Task: estimate the r2SCAN result for lithium europium tetraphosphate (C2/c) (remark: without LO-TO splitting).
Answer: ω_max(Γ) 1311 cm^-1

Task: estimate the r2SCAN result for Ca2HfSnN4 (P2/m) (T/K = 300).
Answer: percentage ratio of third-order to harmonic forces under classical thermal sampling 13, percent of heat-carrying phonon scattering due to four-phonon processes 9 and percentage contribution of tunneling to thermal conductivity 4

Task: estimate the r2SCAN result for BiIn2SbO8 (Cmmm).
Answer: Bi phonon band center 155 cm^-1, In phonon band center 176 cm^-1, Sb phonon band center 230 cm^-1 and O phonon band center 437 cm^-1

Q: What does HSE06 give for the O 1s XPS peak of α-bismuth ferrite?
A: The binding energy with respect to the top of the valence band is 526.68 eV.

Q: What does r2SCAN give for monoclinic zinc metasilicate pyroxene?
A: The ⟨ε_static⟩ is 8.1, the mean polar phonon frequency is 66 meV and the mean energy of the phonon modes ⟨Eph⟩ is 57 meV.

Task: estimate the r2SCAN and r2SCAN+rVV10 result for 1T-platinum disulfide.
Answer: ε∞ 14.9, ε_ionic 1.28, n 3.86, birefringence Δn 1.031, reflectance in the transparent region below the gap 0.347 and electronic polarizability 11.0 Å³ per formula unit

Task: estimate the r2SCAN result for β-strontium aluminate (P6_3).
Answer: maximum thickness-shear electromechanical coupling coefficient k² 0.1 %, maximum e31,f 0.10 C m⁻² and maximum energy harvesting figure of merit 0.1 GPa

Q: What does r2SCAN give for Zn2GaO2N (Cmc2_1) (T/K = 600)?
A: The median heat-carrier MFP is 80 nm, the median speed of heat-carrying phonons is 3.0 km s⁻¹ and the τ_median of heat-conducting phonons is 24 ps.